Calculations on ordered Sn₀.₅Si₀.₅C in No. 156 with DFT-LDA (remark: doubtful: it includes the strain energy of another functional's geometry) yield a formation energy per atom of 0.5 eV atom⁻¹. Calculations on YGaAl6O12 in P1 with DFT (PBE) yield a crystal density of 3.991 g/cm3, a mean nearest-neighbor separation of 1.824 Å, a unit-cell edge length a of 6.112 Å, a length of lattice vector b of 6.344 Å, a lattice parameter c of 6.564 Å and a Ga-site bond length averaged over the 6 nearest neighbours of 2.033 Å. With DFT (PBEsol), we obtain for ZnMg₃S₃Se in No. 25 (ε_biax = -1% in the (001) plane) a unit-cell edge length a of 3.942 Å, a length of lattice vector b of 7.957 Å, a lattice parameter c of 5.693 Å, a crystal density of 2.914 g/cm3, a mean nearest-neighbor separation of 2.404 Å and a smallest first-neighbour distance of sulfur of 2.340 Å. With r2SCAN meta-GGA, we obtain for Ge₂Ga₂O₅ in No. 164 (remark: doubtful: it includes the strain energy of another functional's geometry) a formation energy per atom of -1.2 eV atom⁻¹. Calculations on zinc-blende InP in No. 216 (ε_[001] = +1.6%, uniaxial) with DFT (PBEsol) yield a crystal density of 4.739 g/cm3, a mean nearest-neighbor separation of 2.551 Å, a smallest first-neighbour distance of phosphorus of 2.551 Å, a distance from phosphorus to the furthest atom in its first coordination sphere of 2.551 Å and a mean transverse strain ε_trans of -0.562 %. Experiment gives unstrained InP (F-43m) a density of 4.787 g/cm³ (300 K). Calculations on ordered Cd₀.₅Zn₀.₅Te in No. 156 (ε_biax = -0.75% in the (0001) plane) with bond-order (force field) yield a strain energy of 0.477 meV atom⁻¹ and an average in-plane stress (σxx + σyy)/2 (tensile > 0) of -0.448 GPa. With DFT (PBEsol), we obtain for MoRuN₂ in No. 166 (under 6 GPa pressure) a density of states within about 0.2 eV of the Fermi energy of 0.657 states/eV per atom and a mean magnitude of the group velocity on the Fermi surface of 4.846 10⁵ m/s. With r2SCAN meta-GGA, we obtain for Nb₄TiZrN₆ in No. 5 a unit-cell edge length a of 5.492 Å, a length of lattice vector b of 9.207 Å, a lattice parameter c of 5.381 Å, a crystal density of 7.630 g/cm3, a mean nearest-neighbor separation of 2.158 Å and a ∠(a, c) of the conventional cell of 107.9 deg. Calculations on ordered Hg₀.₅Zn₀.₅Se in No. 156 with SevenNet-0 (machine-learned potential) (remark: without LO-TO splitting) yield a maximum zone-center phonon frequency (no LO-TO splitting) of 180 cm^-1. Calculations on Sr2BiTaO6 in Pmm2 with vdW-DF-C09 yield an electron effective mass of 2.27 m₀. With r2SCAN meta-GGA, we obtain for ordered Sc₀.₅In₀.₅N in No. 123 (ε_[110] = -0.5%, uniaxial) a calculated band gap of 1.0 eV. With PBE+D3(BJ), we obtain for SbVTe₄ in No. 187 a magnetization M of 0.1 μ_B/atom.